Computed values

Crystal  System  Method  Remark  Result
reaction Ru(acac)2(CO)2* → Ru(acac)(CO)2* + acac* on Al-terminated RuAl(100) precovered with 1.9 CH3CH(CH2)CH3 per nm²  1.61 nm² cell, acac: acetylacetonate  harmonic transition-state theory on RPBE//rev-vdW-DF2  any barrier to entering the layer is left out; may be too fast, as any rise to the separated fragments isn't counted  log₁₀ of the reaction probability per gas-surface collision at 300 °C, without blocking by the layer -0.5
4H-silicon carbide  Sc(Si)-Be(Si) pair, 4H polytype, charge 0, spin 1/2, on the quasi-cubic site of Si and the quasi-cubic site of Si, about C1 symmetry, nucleus: Sc with 5 C at 2.12 to 2.91 Å, part of the defect, 3.79 Å from the atom with the most spin  DD-PBE0 on HSE06 geometries  -  spin-up minus spin-down electron count in the atom's Voronoi cell 0.030 electrons